Simulation summary

- C1 Ge4 Si4 Sn1 (space group Imm2): GFN1-xTB (tight binding) atomic volume 20.8 Å^3/atom
- Fe1 Pd2 Pt3 (space group Pmmm): EAM (force field) atomic volume 14.2 Å^3/atom